Formula, Space group, System, Theory, Remark, Workfunction [eV]
Ru₃CoNiAl₅, P4mm, "(110) surface, 6.3 Å film", BEEF-vdW, -, 4.96
Ta₄GaAlC₂, P6̄m2, "(112̄0) surface, 6.2 Å film", r2SCAN+D3(BJ)-ATM, -, 3.78
NiSe₂, P3̄m1, "2D sheet, 3 layers", HSE06+D3(BJ), doubtful: this k-mesh is coarse for a metal, 5.08
Au3Sb2, -, "(0001) film, about 8 Å thick, with Ni for the outermost Au", DFT (r2SCAN), -, 4.28
Fe3Si4, C2/m, "(010) surface, 3.6 Å film", MS1, -, 4.35
Ba₂LuWO₆, Fm3̄m, "(110) surface, 8.8 Å film", N12, -, 3.19
D1a WNi₄, -, "(101) surface, 11.9 Å film", DFT (LDA), -, 5.07
Ag8Zn2Ga, -, "(001) film, about 12 Å thick (on the ordered crystal's own axes), with Li for the outermost Ag", hybrid DFT (HSE06), -, 3.23